{"compound": "rock-salt MgO(100)/chalcopyrite AgGaTe2(101) interface", "method": "r²SCAN+rVV10", "work of separation [J/m²]": 0.286, "shortest distance across [Å]": 2.46, "interface dipole [eV]": -0.484}
{"compound": "orthorhombic Sc2Se3(001)/tetragonal BiOF(001) interface", "method": "r²SCAN+rVV10", "work of separation [J/m²]": 0.683, "shortest distance across [Å]": 2.15, "interface dipole [eV]": 1.45}
{"compound": "Mo(110) deposited on TiO2(101) (anatase structure)", "method": "r²SCAN+rVV10", "remark": "this method failed a lab check: a work of adhesion's change between two substrates", "work of separation [J/m²]": 1.83, "work of adhesion (at most twice the metal's surface energy) [J/m²]": 1.83, "contact angle [degrees]": 117}
{"compound": "bcc Ta(100)/hexagonal GaN(10-10) interface", "method": "r²SCAN+rVV10", "remark": "this method failed a lab check: work of separation", "work of separation [J/m²]": 3.02}
{"compound": "cubic NaCl(100)/β-KBiS2(10-11) interface", "method": "r²SCAN+rVV10", "work of separation [J/m²]": 0.218, "shortest distance across [Å]": 2.99, "interface dipole [eV]": -0.175}
{"compound": "cubic CeO2(110)/cubic SrTiO3(110) interface", "method": "r²SCAN+rVV10", "work of separation [J/m²]": 1.27, "shortest distance across [Å]": 2.27, "interface dipole [eV]": -1.03}
{"compound": "Im-3m Mo(110) on Pmmn Cu3Ge(100)", "method": "r²SCAN+rVV10", "work of separation [J/m²]": 3.73, "shortest distance across [Å]": 2.48, "contact potential [eV]": -0.236}
{"compound": "Fm-3m LiCl(100) on P-1 Ca2V2O7(101)", "method": "r²SCAN+rVV10", "work of separation [J/m²]": 0.425, "shortest distance across [Å]": 1.89, "interface dipole [eV]": 0.00692}